Calculations on Ca3Ni4In4 (space group I-43m, cubic) with r2SCAN meta-GGA yield a ΔHf of -0.36 eV per atom. Calculations on C8H7EuO9S (space group P-1, triclinic) with HSE06 hybrid DFT yield a calculated electronic band gap of a single layer of 2.65 eV. With HSE06 hybrid DFT, we obtain for the (100) surface of LiSrN (space group P42/mmc) (ending in half a plane of Sr2N over Li2N, from the bulk band edges) a VBM depth below vacuum of 2.19 eV. With r2SCAN+rVV10, we obtain for the (-111) facet of TeO2 (space group P-1, triclinic) (O termination above O and TeO2) a direction-averaged surface stress (tensile positive) of 0.8 N/m. With HSE06 hybrid DFT, we obtain for a native F interstitial (F_i) in CaF2 (space group Fm-3m, cubic) a (0/-) level relative to the valence band maximum of 1.97 eV and a (0/-) level's depth below the conduction band minimum of 7.48 eV. Calculations on the (110) facet of Bi3TiO7 (space group C222_1, orthorhombic) (a half-occupied layer of O termination above O and O) with r2SCAN meta-GGA yield an E_vac − EF of 5.16 eV. Calculations on substitutional F on the O site (FO) in Hf3SiO8 (space group I-42m, tetragonal) (8i site at (0.19, 0.19, 0.16)) with HSE06 hybrid DFT (remark: further charges may be stable) yield a (+/0) level relative to the valence band maximum of 5.61 eV and a (+/0) level's depth below the conduction band minimum of 0.71 eV. Calculations on a Ba vacancy (VBa) in rock salt BaO (space group Fm-3m, cubic) with r2SCAN with HSE06 band edges yield a (-/2-) level relative to the valence band maximum of 0.76 eV and a (-/2-) level's depth below the conduction band minimum of 2.57 eV. Calculations on Ga8SbAs7 (space group F-43m, cubic) with r2SCAN meta-GGA yield a volume per atom of 23.5 Å^3/atom. Calculations on the (10-11) surface of BiInTe2 (space group R3m) (ending in half a plane of Bi over Te) with r2SCAN+rVV10 yield an E_vac − EF of 4.22 eV. With r2SCAN meta-GGA, we obtain for the (001) facet of TlIn3S5 (space group C2/m, monoclinic) (a half-occupied layer of In termination above S) a direction-averaged surface stress (tensile positive) of -0.6 N/m. Calculations on substitutional Cr on the Cu site (CrCu) in Cu2BeSiS4 (space group I-42m, tetragonal) (Δμ at the growth limit of lowest defect ΔHf) with r2SCAN with HSE06 band edges (remark: further charges may be stable) yield a defect formation energy ΔHD,q (q = +2, EF = EV) of 0.53 eV, a defect formation energy ΔHD,q (q = +1, EF = EV) of 0.59 eV, a defect formation energy ΔHD,q (q = 0, EF = EV) of 1.57 eV, a defect formation energy ΔHD,q (q = -1, EF = EV) of 4.87 eV, a defect formation energy ΔHD,q (q = -2, EF = EV) of 6.67 eV and a defect formation energy ΔHD,q (q = -3, EF = EV) of 10.02 eV.